Calculated properties

| crystal | system | method | remark | result |
|---|---|---|---|---|
| a-SiO2 with a surface OH coverage of 4.1 per nm² | reaction [C5H13O2Si]* + Mo(CO)6 → [C5H13O2Si]Mo(CO)5* + CO at a full inhibitor layer of trimethoxy(propyl)silane (bound by Si(nPr)(OMe)3 + H* → SiC5H13O2* + CH4O; 2.8 per nm²), in-plane cell area 1.45 nm² | ωB97M-V//r2SCAN+rVV10 | not checked against measurements; one patch of a glass that a learned potential made; the slab has a lower form | transition-state energy (relative to the separated reactants) 0.95 eV; activation barrier (from the adsorbed state) 1.43 eV; reaction energy (from the separated reactants to the adsorbed products) 0.59 eV; reaction energy (from the separated reactants to the separated products) 0.60 eV |
| Ru (0001), bare | reaction Ru(EtCp)2 → C14H17Ru* + H* (by C-H scission; Ru(EtCp)2 = bis(ethylcyclopentadienyl)ruthenium) at a full inhibitor layer of diethyl sulfide (bound by Et2S → C2H5S* + C2H5*; 2.5 per nm²), in-plane cell area 1.57 nm² | rev-vdW-DF2//r2SCAN+rVV10 | not checked against measurements; an unconfirmed saddle; the inhibitors move aside, over an unknown barrier | transition-state energy (relative to the separated reactants) 0.91 eV; activation barrier (from the adsorbed state) 1.62 eV; shift of the transition-state energy by the inhibitor (inhibited less uninhibited surface, each at its best site) 2.74 eV |